Calculated properties

zinc-blende BP (space group F-43m), (110) surface, 4.8 Å film by r2SCAN (remark: doubtful: it includes the strain energy of another functional's geometry) -> surface energy γ 2.14 J m⁻²
Al1 As1 B1 Sb1 (space group R3m, no. 160), (11-20) slab, thickness t = 5.8 Å by MACE-MPA-0 (machine-learned potential) -> surface energy γ 0.46 J m⁻²
O4 Ti1 Zr1 (space group Pmn2_1, no. 31), (100) slab, thickness t = 3.9 Å by r2SCAN -> surface energy γ 0.49 J m⁻²
Al1 Ir1 (space group R-3m, no. 166), (11-20) slab, thickness t = 7.0 Å by PET-MAD-S 1.6 (machine-learned potential) -> surface energy γ 2.32 J m⁻²
C4 Hf1 Si2 Ti1 (space group P3m1, no. 156), (11-20) slab, thickness t = 6.5 Å by MACE-MPA-0+D3(BJ) (machine-learned potential) -> surface energy γ 1.71 J m⁻²
Fe3NiSi2 (space group Amm2), (010) surface, 5.8 Å film by PBEsol -> surface energy γ 1.85 J m⁻²
beta-CsCl, (110) slab, thickness t = 4.9 Å by r2SCAN+rVV10 (remark: doubtful: it includes the strain energy of another functional's geometry) -> surface energy γ 0.24 J m⁻²
Al5 Co2 (space group C2/m, no. 12), (110) slab, thickness t = 10.4 Å by PET-OMat-S (machine-learned potential) -> surface energy γ 1.65 J m⁻²
Co2 Ni1 Si6 (space group I4/mmm, no. 139), (100) slab, thickness t = 5.6 Å by PBE (remark: doubtful: it includes the strain energy of another functional's geometry) -> surface energy γ 1.64 J m⁻²
WZ GaAs, (11-20) slab, thickness t = 8.1 Å by PBE+D3(BJ) (remark: doubtful: it includes the strain energy of another functional's geometry) -> surface energy γ 0.73 J m⁻²; vs experiment: GaAs (zinc-blende, F-43m): surface energy = 0.86 J/m² ((110) face)
α-PbF2, (001) slab, thickness t = 15.3 Å by r2SCAN -> surface energy γ 0.26 J m⁻²
Ge1 O4 Ti1 (space group Cmmm, no. 65), (010) slab, thickness t = 6.4 Å by PBEsol -> surface energy γ 0.74 J m⁻²
Mn1 N2 V1 (space group R-3m, no. 166), (11-20) slab, thickness t = 7.2 Å by revPBE (remark: doubtful: it includes the strain energy of another functional's geometry) -> surface energy γ 1.36 J m⁻²
Mn1 Rh1 (space group Pm-3m, no. 221), (110) slab, thickness t = 12.7 Å by PET-OMat-S (machine-learned potential) -> surface energy γ 1.94 J m⁻²
NaCl-type SrS, (110) slab, thickness t = 8.5 Å by revPBE+D3(BJ) -> surface energy γ 1.11 J m⁻²
Cd1 Mg1 Sc2 V2 (space group Cmmm, no. 65), (100) slab, thickness t = 3.8 Å by PBEsol -> surface energy γ 1.26 J m⁻²
S1 Se1 Sn1 (space group I4_1md, no. 109), (110) slab, thickness t = 7.9 Å by r2SCAN (remark: doubtful: it includes the strain energy of another functional's geometry) -> surface energy γ 0.32 J m⁻²
C1 Ge2 Si2 Sn1 (space group I-4m2, no. 119), (100) slab, thickness t = 3.7 Å by WC (remark: doubtful: it includes the strain energy of another functional's geometry) -> surface energy γ 0.66 J m⁻²
Hf1 O4 Ti1 (space group Pmn2_1, no. 31), (100) slab, thickness t = 5.8 Å by PBE (remark: doubtful: it includes the strain energy of another functional's geometry) -> surface energy γ 0.38 J m⁻²
V2AlC MAX phase, (10-10) slab, thickness t = 12.5 Å by PET-OMAD-S (machine-learned potential) -> surface energy γ 3.18 J m⁻²
B2AsSb (space group R3m), (11-20) surface, 7.0 Å film by PBE+D4 -> surface energy γ 1.50 J m⁻²
orthorhombic tridymite (SiO2) (space group C222_1, no. 20), (110) slab, thickness t = 13.1 Å by MACE-MPA-0 (machine-learned potential) -> surface energy γ 1.69 J m⁻²; vs experiment: SiO2 (phase not stated): mean surface energy = 0.3 J/m²
InGa2Sb3 (space group I-4m2), (100) surface, 4.4 Å film by PBEsol -> surface energy γ 0.43 J m⁻²
Si1 Ti1 (space group Cmmm, no. 65), (100) slab, thickness t = 7.3 Å by LDA (remark: doubtful: it includes the strain energy of another functional's geometry) -> surface energy γ 2.00 J m⁻²
Al1 In1 Pt1 (space group F-43m, no. 216), (110) slab, thickness t = 6.6 Å by PBE -> surface energy γ 0.94 J m⁻²
Cr3 Fe2 (space group C2/m, no. 12), (100) slab, thickness t = 11.4 Å by LDA -> surface energy γ 3.58 J m⁻²
CdZn4Se5 (space group R3m), (11-20) surface, 8.2 Å film by r2SCAN (remark: doubtful: it includes the strain energy of another functional's geometry) -> surface energy γ 0.37 J m⁻²
C11b WSi2, (100) slab, thickness t = 9.7 Å by PBE -> surface energy γ 2.67 J m⁻²
α-ZrSi, (010) slab, thickness t = 7.5 Å by LDA (remark: doubtful: it includes the strain energy of another functional's geometry) -> surface energy γ 2.14 J m⁻²
CdZn4S4Se (space group R3m), (11-20) surface, 5.8 Å film by PBEsol -> surface energy γ 0.48 J m⁻²
ZnSiP2 (space group P3m1), (11-20) surface, 5.6 Å film by PBE+D3(BJ) (remark: doubtful: it includes the strain energy of another functional's geometry) -> surface energy γ 0.86 J m⁻²
Pb1 Sn1 Te2 (space group R-3m, no. 166), (11-20) slab, thickness t = 4.6 Å by SevenNet-l3i5 (machine-learned potential) -> surface energy γ 0.15 J m⁻²